Calculated properties

vanadium- and nitrogen-doped tetragonal Hf$_{0.5}$Zr$_{0.5}$O$_{2}$ (space group P42/nmc) with V on 12.5% of the cation sites and N on 6.25% of the anion sites, zero external stress, random alloy modelled by one Hf$_{14}$Zr$_{14}$V$_{4}$O$_{60}$N$_{4}$ SQS
functional: GGA-PBEsol
remark: the same calculation in r2SCAN+rVV10 missed its lab check; the tetragonal cell is distorted, and is tetragonal only on average
energy relative to the polar Pca21 phase: 1.7 meV per formula unit

full-Heusler Ga$_{2}$LiRh, structure optimized with r2SCAN
functional: HSE
product ρλ of resistivity and mean free path (constant mean free path): 8.21 ×10⁻¹⁶ Ω m²

isolated neutral C–Sr atom pair, lowest state found, referenced to the free atoms
functional: scalar-relativistic MP2
remark: not checked against measurements
interaction energy (0.125 Å apart): 10663.3 eV
interaction energy (0.15 Å apart): 7688.6 eV
interaction energy (0.2 Å apart): 4458.3 eV
interaction energy (0.25 Å apart): 2888.7 eV
interaction energy (0.3 Å apart): 1962.4 eV
interaction energy (0.35 Å apart): 1351.5 eV

β-N$_{4}$Si$_{3}$ (#176), (O$_\text{i}$–C$_\text{Si}$) defect complex, charge -1, spin 1/2, about C1 symmetry, nucleus: Si with 4 N at 1.71 to 1.74 Å, 1.71 Å from the atom with the most spin
functional: PBEsol on HSE06 geometries
remark: this charge is never the stable one; the isotropic part lacks core polarization
isotropic ²⁹Si hyperfine coupling a: 23.9 MHz
axial ²⁹Si hyperfine coupling b (A∥ = a + 2b): -1.31 MHz

Al adatom on Al/Au-terminated fluorite AuAl2(110), unreconstructed surface
functional: RPBE
remark: not checked against measurements; this ideal face wouldn't be stable in equilibrium
effective formation energy (against the bulk, stoichiometric crystal at 300 °C): 0.00 eV

gas-phase dissociative ionization e⁻ + SiH3(OSiMe3) → SiH3⁺ + OSiMe3 + 2 e⁻
functional: r²SCAN-D4//ωB97X-D3(BJ)
remark: not checked against measurements
thermochemical threshold energy at 0 K: 13.50 eV

amorphous In-Ga-Zn oxide (In:Ga:Zn = 1:1:2), O atom (bonded to 2 In and 2 Zn; to 2 In and 1 Zn without the defect; 3.15 Å from the defect) at an O vacancy holding one H (charge -1; as H on metal; the missing O was bonded to 2 In and 2 Zn; nearest metals In at 1.7 Å, Zn at 1.9 Å, Zn at 2.0 Å, Zn at 2.6 Å and Zn at 3.3 Å)
functional: r²SCAN
remark: not checked against measurements; a learned potential made the glass; it may ionize in a larger cell; metals trap two of the electrons, and in HSE06 such forms are almost never as stable as charge +1; includes a lasting rearrangement of the glass; without the cell's charged background, about 0.2 eV higher per unit of positive charge; with the core hole its sign may differ
initial-state O 1s binding-energy shift (relative to its element's mean in the defect-free film): -0.10 eV
initial-state O 1s binding-energy shift (relative to the same atom without the defect): 0.52 eV

amorphous indium gallium zinc oxide with an atomic ratio of In:Ga:Zn = 5:1:3, O atom (neighbours Zn at 2.05 Å (which has 4 O), In at 2.15 Å (6 O), In at 2.21 Å (5 O), In at 2.27 Å (6 O); 2.4 Å from the defect) at an O vacancy (charge +2; the missing O was bonded to 4 In; nearest metals In at 2.2 Å, In at 2.4 Å, In at 2.4 Å, In at 2.4 Å and Zn at 3.6 Å)
functional: LAK with a full core hole on r²SCAN geometries
remark: such values missed their lab check; a learned potential made the glass
shift of the onset of the O K-edge absorption (relative to the same atom without the defect): 0.13 eV
shift of the centroid of the O K-edge absorption (relative to the same atom without the defect): -0.36 eV

hydroxylated α-Al$_{2}$O$_{3}$(0001) (15.3 nm⁻² bridging OH) with 5.1 nm⁻² of the OH exchanged for Cl, periodic surface cell, 1.37 nm² in area
functional: r²SCAN+rVV10
remark: a rebuilt layer, which a real surface needn't reach
highest occupied level of the slab (relative to vacuum): -7.97 eV
lowest unoccupied level of the slab (relative to vacuum): -2.74 eV

NV$_{2}$ (#162), W$_\text{i}$ migration
functional: optB86b-vdW on r²SCAN geometries
remark: not checked against measurements; a lower path may be missing
migration barrier (within the (001) plane): 1.87 eV
solution energy at the highest saddle (against bulk W): 8.00 eV
migration barrier as a true interstitial, never resting on a host atom's site: 2.26 eV

bare Mo(110) vs. amorphous Si$_{3}$N$_{4}$ (4.3 nm⁻² NH$_{2}$, 4.3 nm⁻² NH), initial uptake of tricarbonyl(cycloheptatriene)molybdenum after the inhibitor butanal (100 Pa; a full layer wherever it stays), precursor pressure of 10 Pa
functional: transition-state theory on r²SCAN+rVV10 (no better than guessing on published processes)
remark: this method missed its lab check on sticking probabilities; first steps on ideal surfaces, not a film's selectivity; one patch of a glass that a learned potential made; the slab has a lower form; this approach missed its lab check on selectivity; uptake on Mo(110) may be too low
log10 of the uptake rate on Mo(110) over that on Si3N4 (150 °C): -35.7
log10 of the uptake rate on Mo(110) over that on Si3N4 (250 °C): -29.4
log10 of the uptake rate on Mo(110) over that on Si3N4 (350 °C): -25.1

amorphous indium gallium zinc oxide with an atomic ratio of In:Ga:Zn = 3:2:1, In atom (bonded to 5 O; 3.79 Å from the defect) at an O vacancy (charge 0; the missing O was bonded to 2 In and 1 Ga; nearest metals In at 1.8 Å, In at 2.3 Å, Ga at 2.6 Å, Ga at 3.0 Å and Ga at 3.3 Å)
functional: r²SCAN
remark: such values missed their lab check, which had only other elements; a learned potential made the glass; it may ionize in a larger cell
quadrupole coupling C_Q of ¹¹⁵In: -162 MHz
field-gradient asymmetry η: 0.87

wurtzite Al0.75Sc0.25N with Zn on 12.5% of the cation sites and compensating vacancies on 4.17% of the N sites, stress-free, one quasi-random Al30Sc12Zn6N46 cell, single domain
functional: r²SCAN+rVV10
remark: this method missed its lab check
piezoelectric constant d33: 19.3 pm/V
piezoelectric constant d31: -6.8 pm/V
piezoelectric constant d15: -2.7 pm/V
piezoelectric constant d33,f of a clamped film (along c): 11.65 pm/V

bare monoclinic HfO2(-111), one impact of a neutral 35 eV Ar atom, incident along the normal, aimed at a point 0.1 Å from the highest atom, which is O, on a line that passes 0.10 Å from O at the top and 1.82 Å from Hf 0.9 Å below the top, slab at 0 K, depths below the host's highest atom, negative above it
functional: r²SCAN molecular dynamics
remark: one trajectory, not a mean
kinetic energy of the slab (at 1 fs): 0.00 eV
kinetic energy of the slab (at 6 fs): 0.00 eV
kinetic energy of the slab (at 11 fs): 0.05 eV
kinetic energy of the slab (at 16.5 fs): 2.17 eV
kinetic energy of the slab (at 20.5 fs): 8.87 eV
kinetic energy of the slab (at 26.1 fs): 13.85 eV

the reaction CH3CH2CH2C* → CH3CH2CHC* + H* on Si-terminated Mo3Si(110)
functional: harmonic transition-state theory on rev-vdW-DF2
remark: this method missed its lab check on barriers
log10 of the forward rate constant in s⁻¹ (200 °C): 8.9
log10 of the forward rate constant in s⁻¹ (300 °C): 9.6
log10 of the forward rate constant in s⁻¹ (400 °C): 10.1
log10 of the backward rate constant in s⁻¹ (300 °C, per site at unit coverages): 10.8

amorphous InGaZnO4 of low density (4.75 g/cm³), O atom (bonded to 2 In and 1 Zn; 3.85 Å from the defect) at interstitial H (charge -1; as H on metal; nearest metals In at 1.8 Å, Ga at 2.7 Å, Zn at 2.8 Å, Ga at 3.1 Å and In at 3.3 Å)
functional: r²SCAN
remark: not checked against measurements; a learned potential made the glass; usually not the lowest form at this charge; without the cell's charged background, about 0.2 eV higher per unit of positive charge; with the core hole its sign may differ
initial-state O 1s binding-energy shift (relative to its element's mean in the defect-free film): -0.30 eV
initial-state O 1s binding-energy shift (relative to the same atom without the defect): -0.02 eV

the gas-phase reaction CH3CH(CH3)NCHCHO → CH3C(CH3)NCHCHO + H
functional: CCSD(T)//PBE0-D3(BJ)
remark: not checked against measurements
reaction enthalpy at 298 K: 336.2 kJ/mol

reaction CH3C(CH3)CHC(CH3)CH3* → Hdmpd* + H* on Ru(0001), Hdmpd: 2,4-dimethyl-1,3-pentadiene
functional: rev-vdW-DF2
remark: this method missed its lab check
activation barrier from the adsorbed reactant: 0.40 eV

bare TiSi$_{2}$(001) in the C54 phase, butanal adsorbed, 1.57 nm² slab cell, gas phase at 10 Pa
functional: transition-state theory on rev-vdW-DF2//r²SCAN+rVV10
remark: not checked against measurements; the adsorbed molecule has a nearly broken bond; the slab has a lower form
log10 of the equilibrium fractional coverage by the intact molecule, ignoring reactions (250 °C): 0.0

O diffusion along the Σ3 (111)[1-10] symmetric tilt grain boundary in fcc Cu
functional: r²SCAN
remark: this method missed its lab check
activation energy including any defect formation (along [1-10]): 0.65 eV
activation energy including any defect formation (along [11-2]): 0.65 eV
activation energy in the easiest direction minus the bulk's: 0.06 eV
activation energy in the easiest direction minus the bulk's, plus the segregation energy: -0.03 eV

a free-standing (011) film of 8 cation layers cut from polar orthorhombic (Pca21) Hf0.5Zr0.5O2, polar axis c, Hf and Zr in alternate planes, with 1 × (F⁻ added on the positive face and O replaced by F on the negative face) per 37 Å² cell
functional: r²SCAN+rVV10
remark: not checked against measurements
surface energy (mean of both faces, relative to the crystal and free HF and H2O at 0 K): 1.2 J/m2
energy relative to the bulk monoclinic (P21/c) phase and free HF and H2O at 0 K: 384.7 meV per cation
energy of the crystal that it was cut from relative to the bulk monoclinic (P21/c) phase: 38.7 meV per cation
vacuum level at the polarization's positive face minus that at its negative face: 2.03 eV

amorphous indium gallium zinc oxide with an atomic ratio of In:Ga:Zn = 4:2:3, O atom (bonded to 2 In, 1 Ga and 1 Zn; 3.20 Å from the defect) at an O vacancy holding one H (charge +1; as H on metal; the missing O was bonded to 1 In, 1 Ga and 1 Zn; nearest metals Ga at 1.9 Å, Zn at 2.3 Å, In at 2.6 Å, Zn at 3.0 Å and In at 3.5 Å)
functional: LAK on r²SCAN geometries
remark: such values missed their lab check; a learned potential made the glass; the sign means little, as η is near 1
quadrupole coupling C_Q of ¹⁷O: 2.72 MHz

TiN(111) slab with F adatoms filling all the positions that would continue the N sublattice, reaction F* + aniline → NHPh* + HF, 0.93 nm² of surface per supercell
functional: optB88-vdW//r²SCAN+rVV10
remark: r2SCAN+rVV10 missed its lab check on barriers
activation barrier (from the adsorbed state): 2.48 eV
transition-state energy (relative to the separated reactants): 1.83 eV

α-cristobalite SiO2(101) with 4.9 single silanols per nm², etch step (*O)3ZrF + HF(g) → (*O)2ZrF2···*OH (HF adding across the Zr-O back bond; Zr in place of the reacting Si atom), 1.63 nm² cell
functional: r²SCAN+rVV10
length of the new Zr-F bond in the product: 1.97 Å
length of the new O-H bond in the product: 0.98 Å